According to r2SCAN on HSE06 geometries, the H–Mg complex (H_i–Mg_Al) in θ-alumina (charge +1, spin 1/2, on the Al site with 6 O at a mean 1.93 Å, about C1 symmetry, nucleus: Al with 4 O at 1.73 to 1.83 Å, 1.83 Å from the atom with the most spin) (remark: HSE06, which gave the structure, may spread the hole too far; the isotropic part lacks core polarization) has an isotropic component of the aluminum-27 hyperfine interaction of -19.1 MHz and a ²⁷Al anisotropic hyperfine constant b (A∥ = a + 2b) of 0.78 MHz. According to HSE06, Sc on Al's site next to interstitial N in wurtzite AlN (P63mc) (charge 0, spin 1/2, about Cs symmetry, nucleus: Al with 5 N at 1.88 to 2.03 Å, 2.01 Å from the atom with the most spin) (remark: the isotropic part lacks core polarization) has an isotropic component of the aluminum-27 hyperfine interaction of -43.3 MHz and a ²⁷Al anisotropic hyperfine constant b (A∥ = a + 2b) of 1.58 MHz.